Task: estimate the PBEsol result for a 2D sheet of SnPbNF (under an in-plane biaxial strain of -1.2%).
Answer: energy difference ΔE with respect to the unstrained lattice 2.491 meV atom⁻¹ and mean in-plane stress (σxx + σyy)/2 (negative in compression) -0.701 N/m

Q: What does PBE give for Zr4CN [P2/c]?
A: The ⟨dNN⟩ (Zr site, 3-fold coordination) is 2.287 angstrom.

Q: What does PBE give for lanthanum gadolinium copper oxide (LaGdCuO4) [I4mm] (+0.75% equibiaxial strain in (001))?
A: The magnetization M is 0.99 μB/atom.

Task: estimate the revTPSS result for Fe2PtNi9 [P4/mmm].
Answer: magnetization M 0.95 μB/atom

Task: estimate the r²SCAN result for SnGeO4 [I-4m2] (uniaxially strained by +2.4% along [001], zero transverse strain).
Answer: min. optical phonon freq. at Γ (imag. as negative) 149.0 cm-1

Task: estimate the LDA result for CrAgSeTe [R3m] (+3% equibiaxial strain in (0001)).
Answer: mean atomic volume 22.8 A^3/atom

Task: estimate the GLLB-SC result for ScGe2SbSe5 [P3m1].
Answer: hole effective mass (harmonic mean over directions) 0.452 m₀

Task: estimate the PBE result for Pt3IrSi4 [Pm] (+1.5% biaxial strain in the (001) plane).
Answer: near-Fermi-level density of states (DOS, window half-width ≈ 0.2 eV) 0.248 states/eV per atom, energy difference ΔE with respect to the unstrained lattice 6.124 meV atom⁻¹ and average in-plane stress (tensile positive) 4.307 GPa

Q: What does PET-OMat-S (machine-learned potential) give for SiGe [Pmma] (-0.5% equibiaxial strain in (001))?
A: The mean atomic volume is 21.8 A^3/atom.

Q: What does PBE give for GeSc2Se2Te2 [Imm2] (-1.2% [001] uniaxial strain)?
A: The cell parameter a is 5.706 angstrom, the b-axis lattice constant is 5.796 angstrom, the lattice parameter c is 11.22 angstrom, the density is 5.154 g/cm^3, the average nearest-neighbor distance is 2.720 angstrom and the minimum distance from Se to its nearest neighbors is 2.621 angstrom.

Q: What does WC give for yttrium rhodium silicide (YRh2Si2) [I4/mmm] (at 4 gigapascals)?
A: The near-Fermi-level density of states (DOS, window half-width ≈ 0.2 eV) is 0.429 states/eV per atom.

Task: estimate the r²SCAN result for Ge4Si5C5 [Cm] (-2.4% [100] uniaxial strain).
Answer: maximum first-shell Si–neighbour separation r_max 2.321 angstrom and average transverse strain 0.574 %